Simulation summary

We ran PET-OMAD-S (machine-learned potential) on Ag9Cu in C2/m and found that its formation energy is 0.03 eV atom⁻¹.
When Sc2InN3 in Pmmn is calculated with PET-OMAD-S (machine-learned potential), the formation energy is -1.32 eV atom⁻¹.
When Zr4GaC in P4/mcc is calculated with DFT-PBEsol, the formation energy is -0.39 eV atom⁻¹.
When La2Ir2Ni in Immm is calculated with DFT (LDA) (remark: doubtful: it includes the strain energy of another functional's geometry), the formation energy is -0.54 eV atom⁻¹.
We ran DFT-HSE06 on CsK2Au2 in Cmc2_1 (remark: doubtful: it includes the strain energy of another functional's geometry) and found that its formation energy is -0.18 eV atom⁻¹.
When NaRuO3 in C2/m is calculated with N12, the formation energy is -1.10 eV atom⁻¹.
We ran MACE-MPA-0 (machine-learned potential) on Li2Sn3PbCl10 in P1 and found that its formation energy is -1.33 eV atom⁻¹.
When SrNi2Si2N in I4/mmm is calculated with DFT-HSE06 (remark: doubtful: it includes the strain energy of another functional's geometry), the formation energy is -0.75 eV atom⁻¹.
When ordered In0.6Al0.4As0.2Sb0.8 in C2 is calculated with DFT-HSE06, the formation energy is -0.28 eV atom⁻¹.
We ran DFT-HSE06 on HfTi3Ga2 in Pmc21 (remark: doubtful: it includes the strain energy of another functional's geometry) and found that its formation energy is -0.36 eV atom⁻¹.
When Ca3Mg4 in P6_3/m is calculated with r²SCAN+D3(BJ), the formation energy is -0.01 eV atom⁻¹.
We ran DFT-r2SCAN on Ga4BiSb3 in P-43m and found that its formation energy is -0.18 eV atom⁻¹.
We ran r²SCAN+D3(BJ) on a freestanding sheet of BiIn2Sb3Te9 in Cm (1 layer thick) and found that its formation energy is -0.17 eV atom⁻¹.
We ran DFT-r2SCAN on TaMo3Se8 in P-6m2 (remark: doubtful: it includes the strain energy of another functional's geometry) and found that its formation energy is -0.79 eV atom⁻¹.
When RuSn in Pm-3m is calculated with DFT-PBEsol, the formation energy is -0.11 eV atom⁻¹.
We ran PET-MAD-S 1.6 (machine-learned potential) on FrRbK2Br4 in P2/m and found that its formation energy is -2.05 eV atom⁻¹.
We ran DFT-HSE06 on K2PbSn2Se4 in C2/m and found that its formation energy is -0.76 eV atom⁻¹.
When Mn2Fe in C2/m is calculated with BEEF-vdW (remark: doubtful: it includes the strain energy of another functional's geometry), the formation energy is 0.08 eV atom⁻¹.
When a freestanding sheet of Zr2Sn3S7Se3 in Cm (1 layer thick) is calculated with r²SCAN+rVV10 (remark: doubtful: it includes the strain energy of another functional's geometry), the formation energy is -0.95 eV atom⁻¹.
We ran PET-OMat-S (machine-learned potential) on Mn3IrSi in P2_13 and found that its formation energy is -0.32 eV atom⁻¹.
When ZrTaW2C4 in P21/m is calculated with PET-OMAD-S (machine-learned potential), the formation energy is -0.37 eV atom⁻¹.
When La6Ru2Zn in C2/m is calculated with BEEF-vdW (remark: doubtful: it includes the strain energy of another functional's geometry), the formation energy is -0.23 eV atom⁻¹.
We ran DFT (LDA) on Co2AgAl3 in P4/mmm (remark: doubtful: it includes the strain energy of another functional's geometry) and found that its formation energy is -0.49 eV atom⁻¹.
We ran DFT-PBEsol on Sr3La4O9 in R3 and found that its formation energy is -3.15 eV atom⁻¹.